Simulation summary

* MoPt5 (Cm): rSCAN near-Fermi-level density of states (DOS, window half-width ≈ 0.2 eV) 0.909 states/eV per atom
* ZrCrN2 (P4/mmm): PBEsol magnetic moment 0.70 μB per atom